Within r2SCAN+rVV10, Ac2C2N (I4_1/amd, #141) is found to have a formation energy of -0.7 eV/atom. Sr2Zr10Bi2N5 (I-4m2, #119) was studied in DFT-r2SCAN, where its formation energy equals -1.3 eV/atom. RbHf7N8 (P-3m1) was studied in DFT-r2SCAN, where its formation energy equals -1.8 eV/atom. Within r2SCAN+U, RbBaPbF5 (Cc, #9) is found to have a formation energy of -3.2 eV/atom. K6W2O9 (Fm-3m, #225) was studied in DFT-r2SCAN, where its formation energy equals -2.1 eV/atom. BaNdGaO4 (P212121) was studied in r2SCAN+U, where its formation energy equals -3.0 eV/atom. Within DFT-r2SCAN, Ti19N20 (Pmmm, #47) is found to have a formation energy of -1.9 eV/atom. Within DFT-r2SCAN, K2Cr3S6 (C2/m, #12) is found to have a formation energy of -1.2 eV/atom. Within r2SCAN+rVV10, Ba3PoS2 (P6_3/mmc, #194) is found to have a formation energy of -2.2 eV/atom. Cd30InRuTe24Se8 (Cmm2) was studied in r2SCAN+rVV10, where its formation energy equals -0.5 eV/atom. Within DFT-r2SCAN, Cd4In5Ga3S16 (R-3m, #166) is found to have a formation energy of -0.8 eV/atom. Ra2P (P-3m1, #164) was studied in r2SCAN+D4, where its formation energy equals -0.9 eV/atom. Within DFT-r2SCAN, Hf4Ta3Sn2C6 (P-3m1, #164) is found to have a formation energy of -0.8 eV/atom. Within DFT-r2SCAN, NaLa7Bi7IO32 (P2, #3) is found to have a formation energy of -2.0 eV/atom. Within DFT-r2SCAN, In2W6N9 (P-62m) is found to have a formation energy of -0.4 eV/atom. Within DFT-r2SCAN, FeCo2Ni (F-43m, #216) is found to have a formation energy of 0.0 eV/atom. Within DFT-r2SCAN, Ni3Os2Al6 (Immm, #71) is found to have a formation energy of -0.6 eV/atom. Within DFT-PBEsol, Lu4Sc11O21 (P-1, #2) is found to have a formation energy of -3.5 eV/atom. Within DFT-r2SCAN, Ni3Ga3Si4 (Im-3m, #229) is found to have a formation energy of -0.3 eV/atom. KPb12MoS14 (P1, #1) was studied in r2SCAN+rVV10, where its formation energy equals -0.7 eV/atom. Within DFT-r2SCAN, Mo6Ni16Ge7 (Fm-3m, #225) is found to have a formation energy of -0.2 eV/atom. BaSrPtGaO2 (P4/nmm) was studied in DFT-r2SCAN, where its formation energy equals -2.1 eV/atom. ThHf2N4 (Pnma) was studied in r2SCAN+rVV10, where its formation energy equals -1.9 eV/atom. Within DFT-r2SCAN, Ba2Sc8Pd7Sb8S2 (P-4m2) is found to have a formation energy of -1.3 eV/atom. Li2TiN2 (I4_1/acd, #142) was studied in DFT-r2SCAN, where its formation energy equals -1.2 eV/atom. Within DFT-r2SCAN, HfAs2O7 (C2) is found to have a formation energy of -2.1 eV/atom. KBa2AlO4 (P213) was studied in DFT-r2SCAN, where its formation energy equals -2.8 eV/atom. GaAlGe2Se2 (R3m, #160) was studied in r2SCAN+rVV10, where its formation energy equals -0.5 eV/atom. Within r2SCAN+U+rVV10, Cu3PdSi4O12 (Pmma, #51) is found to have a formation energy of -2.1 eV/atom. Within DFT-r2SCAN, Pd3AuS4 (Pmmm) is found to have a formation energy of -0.4 eV/atom. Within DFT-r2SCAN, TaNi6Te2 (C2/m, #12) (no spin) is found to have a formation energy of -0.2 eV/atom. Within DFT-r2SCAN, CaNi4B (P6/mmm, #191) is found to have a formation energy of -0.3 eV/atom.